Computed values

Compound, Case, Theory, Remark, Result
amorphous HfO2 with 6.7 OH/nm², "reaction [C4H9O3P]H* + Hf(NMe2)4 → [C4H9O3P]Hf(NMe2)3* + HNMe2 (Hf(NMe2)4 = tetrakis(dimethylamido)hafnium) at a full inhibitor layer of butylphosphonic acid (bound by BuPO3H2 + OH* → PC4H10O3* + H2O; 3.3 per nm²), less one molecule per cell,, 1.19 nm² cell, gas at 10 Pa", transition-state theory on HSE06-D3(BJ)//r2SCAN+rVV10, "not checked against measurements; from a constrained structure, not a true saddle; one patch of a glass that a learned potential made; the top may be a constrained point on the way into the layer; the true top may be higher; with estimated vibrations", log10 of the rate constant of the reaction from the adsorbed state in s⁻¹ (250 °C) 3.0
amorphous SiO2 with 4.1 OH/nm², "reaction [C11H19O2]* + Ru(tmm)(CO)3 → [C11H19O2]Ru(tmm)(CO)2* + CO (Ru(tmm)(CO)3 = tricarbonyl(trimethylenemethane)ruthenium) at a full inhibitor layer of 2,2,6,6-tetramethyl-3,5-heptanedione (enol) (bound by Hthd + OH* → C11H19O2* + H2O; 1.4 per nm²), 1.45 nm² cell, gas at 10 Pa", transition-state theory on HSE06-D3(BJ)//r2SCAN+rVV10, not checked against measurements; an unconfirmed saddle; one patch of a glass that a learned potential made; the reference layer relaxed to a lower form; the slab has a lower form; with estimated vibrations, log10 of the rate constant of the reaction from the adsorbed state in s⁻¹ (250 °C) -12.1
"disordered RuO2 layer on Ru(0001), with 3.8 OH per nm² (a model of ruthenium's native oxide)", "reaction TiCl4 → TiCl3* + Cl*, 1.57 nm² cell, gas at 10 Pa", transition-state theory on rev-vdW-DF2//r2SCAN+rVV10, this method missed its lab check on sticking probabilities; a lower path may exist; a structure isn't fully relaxed; its electronic state is in doubt; one patch of a glass that a learned potential made; the reference surface relaxed to a lower form, log10 of the rate constant of the reaction from the adsorbed state in s⁻¹ (250 °C) 4.4
bare TiN(100) surface, "reaction APTES → C9H22NO3Si* + H* (by N-H scission, with the H going to the surface's N; APTES = (3-aminopropyl)triethoxysilane), 1.16 nm² cell, gas at 10 Pa", transition-state theory on rev-vdW-DF2//r2SCAN+rVV10, this method missed its lab check on sticking probabilities; crowded by its periodic images; with estimated vibrations, log10 of the rate constant of the reaction from the adsorbed state in s⁻¹ (250 °C) 1.6
amorphous Si3N4 with surface densities of 4.3 NH2 and 4.3 NH per nm², "reaction [C2H2N3]* + Ru(EtCp)2 → EtCp* + [C2H2N3]Ru(EtCp) (Ru(EtCp)2 = bis(ethylcyclopentadienyl)ruthenium) at a full inhibitor layer of 1,2,4-triazole (bound by triazole + NH2* → C2H2N3* + NH3; 3.4 per nm²), 1.16 nm² cell, gas at 10 Pa", transition-state theory on ωB97M-V//r2SCAN+rVV10, "not checked against measurements; from a constrained structure, not a true saddle; its edge-sharing tetrahedra may be unusually reactive; one patch of a glass that a learned potential made; the slab has a lower form; with estimated vibrations", log10 of the rate constant of the reaction from the adsorbed state in s⁻¹ (250 °C) -36.3
bare molybdenum(110), "reaction TaCl5 → TaCl4* + Cl* at a full inhibitor layer of butanethiol (bound by BuSH → C4H9S* + ½ H2; 5.9 per nm²), 1.54 nm² cell, gas at 10 Pa", transition-state theory on rev-vdW-DF2//r2SCAN+rVV10, "not checked against measurements; from a constrained structure, not a true saddle; its electronic state is in doubt; the inhibitors move aside, over an unknown barrier; the top may be a constrained point on the way into the layer; with estimated vibrations", log10 of the rate constant of the reaction from the adsorbed state in s⁻¹ (400 °C) -13.1
bare ruthenium(0001), "reaction [C2H2N3]H* + Ru(EtCp)2 → [C2H2N3]Ru(EtCp)* + EtCpH (Ru(EtCp)2 = bis(ethylcyclopentadienyl)ruthenium) at a full inhibitor layer of 1,2,4-triazole (bound by triazole → C2H3N3*; 3.8 per nm²), 1.57 nm² cell, gas at 10 Pa", transition-state theory on rev-vdW-DF2//r2SCAN+rVV10, not checked against measurements; with estimated vibrations, log10 of the rate constant of the reaction from the adsorbed state in s⁻¹ (250 °C) -8.3
bare copper(111), "reaction phenol → C6H5O* + H* (by C-H scission), 0.88 nm² cell, gas at 10 Pa", transition-state theory on optB88-vdW//r2SCAN+rVV10, r2SCAN+rVV10 missed its lab check on sticking probabilities; with estimated vibrations, log10 of the rate constant of the reaction from the adsorbed state in s⁻¹ (250 °C) -1.3
amorphous Al2O3 with 7.2 OH per nm², "reaction [C2F3O2]* + MoO2Cl2 → Cl* + [C2F3O2]MoO2Cl* at a full inhibitor layer of CF3COOH (bound by CF3COOH + OH* → C2O2F3* + H2O; 3.6 per nm²), less one molecule per cell,, 1.11 nm² cell, gas at 10 Pa", transition-state theory on HSE06-D3(BJ)//r2SCAN+rVV10, not checked against measurements; one patch of a glass that a learned potential made; the slab has a lower form; with estimated vibrations, log10 of the rate constant of the reaction from the adsorbed state in s⁻¹ (400 °C) 1.2
bare tungsten(110), "reaction Hf(NMe2)4 → Hf(NMe2)3* + NMe2* (Hf(NMe2)4 = tetrakis(dimethylamido)hafnium) at a full inhibitor layer of ethanol (bound by EtOH → C2H5O* + ½ H2; 6.7 per nm²), less one molecule per cell,, 1.48 nm² cell, gas at 10 Pa", transition-state theory on optB88-vdW//r2SCAN+rVV10, "not checked against measurements; from a constrained structure, not a true saddle; its electronic state is in doubt; the reference layer relaxed to a lower form; with estimated vibrations", log10 of the rate constant of the reaction from the adsorbed state in s⁻¹ (250 °C) -20.9
amorphous TiO2 with 4.1 OH/nm², "reaction EtOH → OEt* + H* (by O-H scission; EtOH = ethanol), 1.46 nm² cell, gas at 10 Pa", transition-state theory on ωB97M-V//r2SCAN+rVV10, r2SCAN+rVV10 missed its lab check on sticking probabilities; one patch of a glass that a learned potential made; the saddle may be that of another motion; with estimated vibrations, log10 of the rate constant of the reaction from the adsorbed state in s⁻¹ (250 °C) 7.3